## AgGaP2S6 in C2
LDA results
remark: doubtful: it includes the strain energy of another functional's geometry
formation enthalpy: -0.43 eV per atom

## Ba6S5Te in C2/m, Bi substituting for Te, 1 in 4
HSE06 results
a: 8.016 Å
b-axis length: 13.88 Å
lattice parameter c: 7.963 Å
average nearest-neighbor distance at the 6-coordinate dopant site: 3.441 Å
change in cell volume per atom: 0.344 %

## MgPbSnS3 in P3m1, neutral lead-site vacancy (V_Pb), pure-element reservoirs, 24-atom supercell
PET-OMat-S (machine-learned potential) results
formation energy: 0.99 eV

## Pt4PdNi5 in P4/mmm
PBEsol results
density of states within about 0.2 eV of the Fermi energy: 1.526 states/eV per atom
spin polarisation in the vicinity of the Fermi level: -50.41 %
shear modulus (VRH average): 101.1 GPa
E_Hill: 266.3 GPa
elastic stiffness constant C11: 401.1 GPa
elastic stiffness constant C12: 152.2 GPa

## Pb2SnS2Se in P-3m1
PBEsol results
formation enthalpy: -0.52 eV per atom

## VTiCN in R3m, neutral carbon self-interstitial (C_i), pure-element reservoirs, 32-atom supercell
r2SCAN results
formation energy: 3.77 eV

## WPt9Cu2 in P4/mmm, cobalt incorporated on the copper sublattice (Co_Cu), 1 in every 8 substituted
PBEsol results
spin polarisation in the vicinity of the Fermi level: -6.15 %

## Zr2VN2 in C2/m, (110) facet, 12.3 Å thick film
PBEsol+DMFT results
maximum PM-phase persistent d-shell moment: 0.298 μ_B
maximum equal-time d-shell moment: 1.793 μ_B
quasiparticle mass enhancement 1/Z: 1.173

## KH4MnO2Cl3 in P-1, S substituting for O (site 2 of 2), 1 in 8
PBEsol results
total spin magnetic moment of the cell: 20 μ_B
largest local magnetic moment (spin contribution): 4.292 μ_B

## Fe3Al2Si in P63/mmc, (10-10) facet, 12.4 Å thick film
HSE06 results
calculated band gap: 0.00 eV

## PdNiSn4 in P4/mmm
PBEsol results
calculated band gap: 0.00 eV

## Cs2UO4 (caesium uranate) in Cmmm, neutral uranium-site vacancy (V_U), cell size N_atoms = 28
PBE0 results
calculated energy gap between occupied and unoccupied states: 1.431 eV
total spin magnetic moment of the cell: 6 μ_B
largest local magnetic moment (spin contribution): 0.936 μ_B

## Au4In4Te7Se in Cm
GAM results
CBM effective mass: 0.25 mₑ

## MgHgTe2 in I-42d, (110) facet, 6.8 Å thick film
N12 results
IP: 5.05 eV

## Ag2SiAs2 in I-42d, (110) facet, 14.4 Å thick film
HSE06 results
mean nearest-neighbour (NN) spacing: 2.451 Å
z_max − z_min of the slab's atomic positions: 13.71 Å
shortest nearest-neighbor distance: 2.281 Å

## Pd4Au3In2 in C2/m, (001) facet, 8.3 Å thick film
r²SCAN+rVV10 results
remark: doubtful
density of states within about 0.2 eV of the Fermi energy: 0.339 states/eV per atom